Compound & Symmetry & System & Method & Remark & Result \\
\hline
MoSeTe & P$\bar{6}$m2, No. 187 & As$_{Se}$ center, doped with 25% arsenic & rev-vdW-DF2 & doubtful & total spin magnetic moment of the cell 0.242 Bohr magnetons; largest atomic spin magnetic moment 0.138 Bohr magnetons \\
PbSn3O8 & Cmmm & (010) surface, 6.9 Å film & GGA-PBE & - & surface energy σ 0.70 J/m2 \\
Hf$_{2}$TiVO$_{8}$ & Pm, No. 6 & Va$_{O}^{×}$ center (site 1 of 8), supercell of 24 atoms & PBEsol0 & - & calculated energy separation between the highest filled and lowest empty states 1.724 eV; total spin magnetic moment of the cell 2 Bohr magnetons; largest atomic spin magnetic moment 0.741 Bohr magnetons \\
SnGe$_{3}$SSe$_{3}$ & Pm, No. 6 & Ga$_{Ge}$ center (next to 1 S and 2 Se), 1/12 substitution & r²SCAN & - & total spin magnetic moment of the cell 1 Bohr magnetons; largest atomic spin magnetic moment 0.187 Bohr magnetons \\